Simulation summary

formula	symmetry	theory	calculated band gap [eV]
ScRhPdCu	Pmmm	r²SCAN	0.0
GaNbO<sub>4</sub>	I-4, #82	HSE06	6.6
ordered MgGeAs<sub>1.5</sub>P<sub>0.5</sub>	C2, #5	HSE06	1.8
CdCs<sub>2</sub>F<sub>6</sub>Tl<sub>2</sub>	C2/m, #12	r²SCAN	4.2
Cl<sub>4</sub>Cs<sub>2</sub>I<sub>2</sub>Pu	C2/m, #12	r²SCAN+rVV10	0.8
Mn<sub>2</sub>NiO<sub>6</sub>	P-31m, #162	HSE06	2.7
PuBr2F4	P-1	HSE06	0.0
Ni3O4	Cmmm	HSE06	2.2